First-principles data

## Cu2Sb-type MnAlGe (P4/nmm)
r2SCAN results
unit cell dimension a: 3.859 Å
unit cell dimension c: 5.984 Å
expt.: a = 3.914, c = 5.933 Å (Cu2Sb type)

## Bi2Sb2Se3Te3, neutral Bi_Te defect (3-fold site) in a sheet, 20-atom host supercell
r2SCAN results
remark: doubtful: the cells may differ in a second way, such as a distortion that only some of them made, so their differences needn't come from the stated change
calculated width of the largest electronic gap close to EF: 0.421 eV
calculated energy of the lowest unoccupied state relative to the highest occupied state: 0.115 eV

## BeZn2Te3, (100) film, t_film ≈ 8 Å, surface ∥ parent {110}_cubic, outermost Te → S
r2SCAN results
calculated minimum direct band gap: 1.867 eV

## Cu2ZnSnS4 (I-42m), Bi substituting for Cu, 1 in 10
optB86b-vdW results
remark: doubtful: it includes the strain energy of another functional's geometry
substitution energy: 2.3 eV

## Mo4SSe2Te5 (Cm), N substituting for Se (site 2 of 2), 1 in 4
HSE06 results
calculated energy of the lowest unoccupied state relative to the highest occupied state: 0.000 eV

## TaV2Mn3 (P4/mmm)
HSE06 results
mean density of states in a window of roughly ±0.2 eV centred on EF: 0.175 states/eV per atom

## Co2Pt, (001) film, about 11 Å thick, with rhodium in place of the outermost cobalt
mBEEF results
remark: doubtful
mean density of states in a window of roughly ±0.2 eV centred on EF: 0.979 states/eV per atom
spin polarization ratio near the Fermi energy: -57.34 %

## InSb3SeTe5 (R3m)
PBEsol+D3(BJ) results
mean density of states in a window of roughly ±0.4 eV centred on EF: 0.183 states/eV per atom